Simulation summary

InBiSe₂ (R-3m), (10-10) facet, 6.1 Å thin film by DFT-PBEsol => electron affinity 3.98 eV
In₆Al₂P₅Sb₃ (Pm), v_{In}⁰ center (site 6 of 6), supercell size: 32 atoms by r²SCAN+D3(BJ)-ATM (remark: doubtful: the moment doesn't fit the electron count, so bands are partly filled on this k-mesh) => net spin moment of the cell 1.222 μB, largest spin moment on one atom 0.309 μB
FeCo4Pt5 (Pmmm) by MACE-MPA-0 (machine-learned potential) => volume 13.6 Å³ per atom
KCaBrI₂ (P2₁/m), (010) facet, 9.2 Å thin film by DFT-HSE06 => surface energy 0.16 J/m²